{"formula": "reaction AlH(CH₃)₂I(a) → AlH(CH₃)₂(a) + I(a) on Al-terminated γ-TiAl(110)", "xc": "optB88-vdW//rev-vdW-DF2", "remark": "this method puts whole depositions too far uphill; an adsorbate has partly split", "ΔE_rxn (species adsorbed separately) [eV]": -0.07}
{"formula": "cleavage of the SiH(SiH₃)₂–H bond in gas-phase Si₃H₈", "xc": "ωB97M-V//ωB97X-D3(BJ)", "remark": "not checked against measurements", "BDE at 0 K [eV]": 3.68}
{"formula": "amorphous SiO2 with 4.1 OH per nm²", "case": "reaction [C2H3O2]* + HfCl4 → Cl* + [C2H3O2]HfCl3 at a full inhibitor layer of acetic acid (bound by AcOH + OH* → C2H3O2* + H2O; 3.4 per nm²), less one molecule per cell,, 1.45 nm² cell", "xc": "HSE06-D3(BJ)//r2SCAN+rVV10", "remark": "not checked against measurements; one patch of a glass that a learned potential made; the slab has a lower form", "TS energy relative to separated reactants [eV]": 0.24, "reaction barrier from the adsorbed state [eV]": 1.48, "reaction energy from the separated reactants to the adsorbed products [eV]": -0.89, "reaction energy from the separated reactants to the separated products [eV]": 0.10}
{"formula": "Nb2N (diniobium nitride)", "sg": "P-31m", "case": "silver at the nitrogen position, most favorable crystallographically distinct site", "xc": "r²SCAN", "remark": "not checked against measurements", "Ag impurity formation energy, referenced to bulk Ag and N₂ [eV]": 8.88}